Simulation summary

ordered In$_{0.5}$Ga$_{0.5}$As, recoiling Ga atom, CuAu-type ordered zincblende, As_4 first-neighbour shell, 144 atoms, T = 0 K, direction about 3° from [-1-1-1] and 68° to the closest bond, passing 2.2 Å from the In atom 3.5 Å ahead, one MD run with a 7.57 eV recoil
functional: r2SCAN molecular dynamics
shortest Ga-In interatomic distance in the supercell during the trajectory: 2.58 Å
shortest In-In interatomic distance in the supercell during the trajectory: 3.49 Å